{"formula": "CaB2SnO6", "sg": "R-3, no. 148", "case": "at 6 GPa", "xc": "optB88-vdW", "mean electron effective mass [m_e]": 0.75}
{"formula": "Hf2SnSiO8", "sg": "I-4m2, no. 119", "case": "(001)-plane biaxial strain: +1%", "xc": "SevenNet-l3i5 (machine-learned potential)", "volume [Å³/atom]": 12.4}